{"formula": "alpha-PbBiVO5", "xc": "HSE06 hybrid DFT", "calculated E_gap [eV]": 4.0}
{"formula": "Bi2 Ge1 O5", "sg": "Cmc2_1", "xc": "DD-RSH-CAM with spin-orbit coupling", "calculated smallest vertical gap relative to the band gap Eg, both from DD-RSH-CAM [eV]": 0.08}
{"formula": "OsSbSe", "sg": "P21/c", "xc": "r2SCAN meta-GGA", "bulk modulus [GPa]": 146}
{"formula": "ordered MgTe0.75S0.25", "sg": "Pmm2", "xc": "r²SCAN+rVV10", "ECS flatness": 1.01}
{"formula": "Cs2 Mg3 P4 Sn1", "sg": "Ibam", "xc": "r²SCAN+rVV10", "G-modulus [GPa]": 20, "Young's modulus (Y) [GPa]": 49}
{"formula": "monoclinic Li2ZrO3", "sg": "C2/c", "xc": "r2SCAN meta-GGA", "formation energy per atom [eV/atom]": -3.0, "experiment": "formation enthalpy -1760.2 kJ/mol (298.15 K)"}
{"formula": "(100)-oriented Nb6 Pd1 Rh1 surface", "sg": "Pm-3", "xc": "the study of adsorption in HSE06+D4 (starting from r²SCAN's structures)", "HSE06-D4 adsorption energy of CO [eV]": -3.314}
{"formula": "(10-1)-oriented Al15 O40 Rh1 Ti8 surface", "sg": "Cm", "xc": "r2SCAN meta-GGA", "surface energy [J/m^2]": 1.0}
{"formula": "(001)-oriented Hg1 Lu2 O4 surface", "sg": "C2/m", "xc": "G0W0 from r²SCAN, with the vacuum from r²SCAN", "E_vac − E_VBM at the G0W0 level [eV]": 7.72, "G0W0 electron affinity [eV]": 3.78}
{"formula": "wurtzite InSb", "case": "Mg interstitial (Mg_i)", "xc": "the study of a defect (r²SCAN+rVV10, against HSE06's band edges)", "formation energy of the defect with the Fermi level at mid-gap, under growth conditions that favour it [eV]": 1.12, "interstitial formation energy at mid-gap (elemental reference) [eV]": 0.55}
{"formula": "Au1 Te4 Y5", "sg": "P-1", "xc": "r2SCAN meta-GGA", "mean atomic volume [Å3/atom]": 29}
{"formula": "Y2Mn2O7", "sg": "Fd-3m", "xc": "r²SCAN, with HSE06's ε∞", "static relative permittivity": 21}